First-principles data

Calculations on Al23VTe13S23 [P1] with r²SCAN yield a V/N of 26.2 A^3/atom.
Calculations on ordered Sn₀.₁Si₀.₉ [I4̄] with r2SCAN+rVV10 yield a density of 2.91 g/cm^3, a ΔE vs. competing phases of 42 meV atom⁻¹ and a cohesion energy of 4.64 eV/atom.